First-principles data

- monoclinic BaPbCdO2Cl2 [Cm]: WC (remark: doubtful: it includes the strain energy of another functional's geometry) heat of formation -1.71 eV atom⁻¹
- rhombohedral KICl2 (potassium dichloroiodate(I)) [R-3m]: DFT-r2SCAN heat of formation -1.26 eV atom⁻¹
- tetragonal NaAlSe2 [I-42d]: N12 heat of formation -0.91 eV atom⁻¹
- tetragonal SrNbNO2 [P4mm]: DFT-r2SCAN heat of formation -2.58 eV atom⁻¹
- hexagonal MoTaSe4 [P-6m2]: BEEF-vdW heat of formation -0.69 eV atom⁻¹
- tetragonal MoNi3Al2 [P4/mmm]: DFT-HSE06 heat of formation -0.40 eV atom⁻¹
- tetragonal BaPtZn2Ga [I4mm]: PET-OMat-S (machine-learned potential) heat of formation -0.48 eV atom⁻¹
- hexagonal Nb4InB2P [P-6m2]: optB88-vdW heat of formation -0.62 eV atom⁻¹
- tetragonal SiGe13 [I-4m2]: PET-OMat-S (machine-learned potential) heat of formation 0.00 eV atom⁻¹
- Ga2I3Br [C2]: HSE06+D3(BJ) heat of formation -0.85 eV atom⁻¹
- tetragonal Zn4S3Se [I4/mmm]: DFT-PBEsol heat of formation -0.51 eV atom⁻¹
- rhombohedral Zn3In2Te2 [R-3m]: SevenNet-0 (machine-learned potential) (remark: doubtful: it relaxed to a cell whose proportions differ from the given one's by over 8%) heat of formation -0.04 eV atom⁻¹
- orthorhombic MgCdZr2Zn2 [Imma]: DFT-PBEsol heat of formation -0.14 eV atom⁻¹
- cubic TaV3C4 [Pm-3m]: PET-MAD-S 1.6 (machine-learned potential) heat of formation -0.60 eV atom⁻¹
- inverse Heusler Co2NiGa: RPA@PBEsol (remark: doubtful: it includes the strain energy of another functional's geometry) heat of formation -0.16 eV atom⁻¹
- tetragonal TiNbWAl [I4/mmm]: DFT-HSE06 heat of formation -0.26 eV atom⁻¹
- orthorhombic RuIrGe2 [Pmc21]: r2SCAN+rVV10 heat of formation -0.29 eV atom⁻¹
- IrPt7 [Fm-3m]: optB86b-vdW heat of formation 0.04 eV atom⁻¹
- tetragonal NdNiSi3 [I4mm]: SevenNet-0 (machine-learned potential) heat of formation -0.69 eV atom⁻¹
- orthorhombic MgZr3Au2NiAl2 [Amm2]: BEEF-vdW heat of formation -0.50 eV atom⁻¹
- cubic NbFeCoSi [F-43m]: BEEF-vdW heat of formation -0.39 eV atom⁻¹
- In3BN4 [P-43m]: MACE-MPA-0 (machine-learned potential) heat of formation -0.01 eV atom⁻¹
- Ni2CuIn3 [Cmmm]: optB88-vdW heat of formation -0.13 eV atom⁻¹
- hexagonal LaCuO2 [P63/mmc]: DFT-PBEsol heat of formation -2.33 eV atom⁻¹